| Compound | Case | Functional | Remark | d(Al_ads–Cu_surf), shortest [Å] | d(H_ads–Cu_surf), shortest [Å] | Adsorbate Al–C bond length [Å] | Maximum C–C bond distance in the adsorbate [Å] | Longest Al–N bond in the adsorbed species [Å] | Longest C–N bond in the adsorbed species [Å] |
|---|---|---|---|---|---|---|---|---|---|
| AlH2(iPr-amd) adsorbed on Cu(111) | iPr-amd: N,N'-diisopropylacetamidinate | rev-vdW-DF2 | some starts fell apart, so it may be short-lived | 2.44 | 1.60 | 2.34 | 1.53 | 1.93 | 1.46 |